At the RPBE//rev-vdW-DF2 level, the reaction MoOCl4* → MoOCl3* + Cl* on Mo(321) precovered with 16.2 B per nm² (1.11 nm² cell) (remark: the search may have missed a lower arrangement of the layer; the top lies below the separated reactants or products) shows an ETS − E(gas-phase reactant) of -2.07 eV and a ΔETS relative to the clean surface (gas-phase reference for both) of 2.53 eV. According to r2SCAN+rVV10//rev-vdW-DF2, the reaction Rh(MeCp)(chd)* → Rh(cyclo[CH2CHCHCHCHCH])(MeCp)* + H* on Rh(111) precovered with 10.2 H per nm² (1.57 nm² cell, chd: 1,3-cyclohexadiene) (remark: the same calculation in rev-vdW-DF2 missed its lab check on clean surfaces' barriers; any barrier to entering the layer is left out; the slab's lower magnetic state isn't used) has an ETS − E(gas-phase reactant) of -0.82 eV. According to optB88-vdW//rev-vdW-DF2, the reaction Al(EtCp)Cl2* → AlCl2* + (EtCp)* on Al/Ru-terminated RuAl(110) (remark: the same calculation in rev-vdW-DF2 missed its lab check) has an ETS − E(gas-phase reactant) of -2.91 eV. According to r2SCAN+rVV10//rev-vdW-DF2, the reaction CH3CH(CH3)OH* → CH3C(CH3)OH* + H* on Ir(111) precovered with 1.9 hfac per nm² (1.61 nm² cell, hfac: hexafluoroacetylacetonate) (remark: the same calculation in rev-vdW-DF2 missed its lab check on clean surfaces' barriers; the barrier may be too low, as DFT didn't follow the whole path; any barrier to entering the layer is left out) has an ETS − E(gas-phase reactant) of -0.60 eV. According to RPBE//rev-vdW-DF2, the elementary step Cu(hfac)(cod)* → Cu(cyclo[CCH2CH2CHCHCH2CH2CH])(hfac)* + H* on θ-CuAl2(001) (Al termination) precovered with 1.6 CH3CH(CH2)CH3/nm² (1.83 nm² cell, cod: 1,5-cyclooctadiene, hfac: hexafluoroacetylacetonate) (remark: the layer has a lower arrangement that the search missed; the barrier may be too high, as the path starts above the reactants' lowest state; the barrier may be too low, as DFT didn't follow the whole path) has an ETS − E(gas-phase reactant) of 0.59 eV. At the r2SCAN+rVV10//rev-vdW-DF2 level, the reaction CoCp(CO)2* → Co(cyclo[CCHCHCHCH])(CO)2* + H* on Si-terminated CoSi2(111) precovered with 6.1 Co per nm² (1.49 nm² cell) (remark: the same calculation in rev-vdW-DF2 missed its lab check on clean surfaces' barriers; may include the slab's own magnetism) shows an ETS − E(gas-phase reactant) of -2.56 eV and a ΔETS relative to the clean surface (gas-phase reference for both) of -1.58 eV. According to RPBE//rev-vdW-DF2, the reaction Al(CH3)2Cl* → Al(CH3)Cl* + CH3* on Al/Ni-terminated NiAl(110) precovered with 3.0 Me-amd per nm² (1.64 nm² cell, Me-amd: N,N'-dimethylacetamidinate) (remark: any barrier to entering the layer is left out) has an ETS − E(gas-phase reactant) of 3.14 eV. According to optB88-vdW//rev-vdW-DF2, the elementary step SiH2Cl2* → SiH2Cl* + Cl* on the Si termination of tetragonal WSi2(112) at 18.5 nm⁻² W precoverage (slab cell with a surface area of 1.24 nm²) (remark: the same calculation in rev-vdW-DF2 missed its lab check on clean surfaces' barriers; the layer is metastable; only an estimate, as no saddle converged; further bonds break past the saddle) has an ETS − E(gas-phase reactant) of -3.68 eV.